compound  system  method  remark  result
amorphous Si₃N₄ surface with 4.3 NH₂ nm⁻² and 4.3 NH nm⁻²  reaction N-H* + HfCl4 → N-HfCl3* + HCl at a full inhibitor layer of benzotriazole (bound by benzotriazole + NH2* → C6H4N3* + NH3; 3.4 per nm²), lateral cell area 1.16 nm², under 10 Pa of gas  transition-state theory on rev-vdW-DF2//r²SCAN+rVV10  not checked against measurements; from a constrained structure, not a true saddle; its edge-sharing tetrahedra may be unusually reactive; one patch of a glass that a learned potential made; the slab has a lower form; with estimated vibrations  log10 of the net rate per site in s⁻¹ at 150 °C, ignoring competing reactions -19.3; log10 of the net rate per site in s⁻¹ at 250 °C, ignoring competing reactions -16.0; log10 of the net rate per site in s⁻¹ at 350 °C, ignoring competing reactions -13.7
amorphous SiO₂ functionalized with 4.1 Si-CH₃ groups per square nanometer  reaction Ru(tmm)(CO)3 → Ru(tmm)(CO)2* + CO (Ru(tmm)(CO)3 = tricarbonyl(trimethylenemethane)ruthenium), lateral cell area 1.45 nm², under 10 Pa of gas  transition-state theory on r²SCAN+rVV10  this method missed its lab check on sticking probabilities; may include the release of crowding strain; one patch of a glass that a learned potential made; the saddle may be that of another motion; the slab may have a lower form  log10 of the net rate per site in s⁻¹ at 150 °C, ignoring competing reactions -15.2; log10 of the net rate per site in s⁻¹ at 250 °C, ignoring competing reactions -12.0; log10 of the net rate per site in s⁻¹ at 350 °C, ignoring competing reactions -9.7; log10 of the net rate per site in s⁻¹ at 450 °C, ignoring competing reactions -8.1